a-InGaZnO$_{4}$ obtained at a quenching rate of 3 K ps⁻¹, H atom (of a hydroxyl; nearest O at 0.967 and 2.33 Å; its O has Ga at 1.91 Å (which has 5 O), In at 2.31 Å (3 O)) at interstitial H (charge -1; as a hydroxyl; nearest metals Ga at 2.4 Å, In at 2.6 Å, Ga at 2.7 Å, Ga at 2.9 Å and Zn at 3.1 Å) by DFT-r2SCAN (remark: such values missed their lab check, which had only other elements; a learned potential made the glass; metals trap two of the electrons, and in HSE06 such forms are almost never as stable as charge +1) → C_Q (e²qQ/h) of ²H 0.298 MHz, asymmetry parameter η of the electric field gradient tensor 0.07